r²SCAN predicts that BaB₂Se₆ [Cmce, no. 64] has an energy of formation of -0.7 eV per atom.

r²SCAN gives HfZr2N4 [Cmcm] a net moment of 0.0 μB per atom.

r2SCAN+U predicts that the (103) Gd₂Ni₂O₅ surface [P4/mmm, no. 123] (remark: perhaps lowered by a distortion) has a surface energy of 0.6 J/m².

r²SCAN gives the (001) surface of Ruddlesden-Popper Ba2PbO4 [I4/mmm] an ionization potential of 4.1 eV.

r2SCAN+rVV10 predicts that the (102) Ba₃Sn₂ surface [P4/mbm, no. 127] has a surface energy of 0.6 J/m².

HSE06 gives TlGe₃SbTe₅ [R3m, no. 160] an energy of formation of -0.1 eV per atom.

band alignment in G0W0 (on r2SCAN's bands) gives the (100) strontium aluminum niobate surface [Fm3̄m, no. 225] (remark: from the mean of two faces 2.1 eV apart; about 1.6 eV more on a face of like energy) an electron affinity by G0W0 at the most stable face of 1.25 eV.

r²SCAN gives cation-ordered wurtzite Zn₃WN₄ (without spin polarization) an energy of formation of -0.4 eV per atom.

HSE06 with spin-orbit coupling where it matters, averaged at 300 K, over all directions predicts that AgCuHgSiSe₄ [I4̄, no. 82] has a mean hole mass in HSE06 of 0.87 mₑ.

r²SCAN predicts that the (011) surface of KAu2Sn [Pnma] has a work function of 1.9 eV.

the Wannier-Mott model (on r2SCAN's masses and permittivity) gives HgZn₂Te₃ [Cc, no. 9] (remark: by the Wannier-Mott model) a calculated binding energy of the exciton that the optical gap counts of 0.01 eV.

r2SCAN+rVV10 predicts that Nd2RhGe3 [Pmm2] has an energy of formation of -0.9 eV per atom.

r2SCAN+rVV10 gives Hg2SnSiAs4 [I-4] a density of 6.80 g/cm³, an energy above competing phases of 31 meV/atom, a cohesive energy of 2.79 eV/atom and a states at Fermi level of 0.00 per eV per atom.

r²SCAN predicts that Mg₃Au₂Cd [P3̄m1, no. 164] has a shear modulus of 31 GPa and a Young's modulus of 83 GPa.

r2SCAN+rVV10 predicts that the (310) ZrRh₃B surface [Pm3̄m, no. 221] has a surface energy of 2.6 J/m².

r²SCAN predicts that the (131) ScTa₂C₃ surface [C2/m, no. 12] (remark: on (131), next to C and Ta) has a barrier to splitting gaseous H2 in r2SCAN of 0.38 eV, a barrier to splitting adsorbed H2 in r2SCAN of 0.53 eV, a transition-state energy for splitting H2 in r2SCAN of 0.38 eV and an energy of H2's fragments side by side in r2SCAN of -0.02 eV.

r2SCAN+rVV10 predicts that Y₃ZnC₃ [Pmma, no. 51] has a net moment of 0.0 μB per atom.

r²SCAN predicts that Ta₂Ge [I4/mcm, no. 140] has a density of 14.37 g/cm³, an energy above competing phases of 59 meV/atom, a cohesive energy of 6.93 eV/atom and a states at Fermi level of 0.59 per eV per atom.

r²SCAN gives ScPtZn₂ [Pmmn, no. 59] a bulk modulus of 121 GPa.

r²SCAN predicts that Y3Pd2 [R-3] has a density of 6.49 g/cm³, an energy above competing phases of 13 meV/atom, a cohesive energy of 4.84 eV/atom and a states at Fermi level of 1.03 per eV per atom.

HSE06 predicts that sodium germanate [Cmc2₁, no. 36] has a calculated band gap of 5.0 eV.

r²SCAN predicts that Fe2Co3Ga [P-3m1] has an energy of formation of -0.2 eV per atom.

r²SCAN gives a dilute Lu dopant in Ta₄CN [C2/m, no. 12] a heat of solution of Lu on Ta's site of -0.44 eV, a heat of solution of Lu on Ta's site at saturation of 0.99 eV and a change of volume by one atom of Lu on Ta's site of 4.6 Å³.

r2SCAN+rVV10 predicts that Sc₂GeSe₄ [Fd3̄m, no. 227] has a density of 4.46 g/cm³, an energy above competing phases of 88 meV/atom and a cohesive energy of 4.72 eV/atom.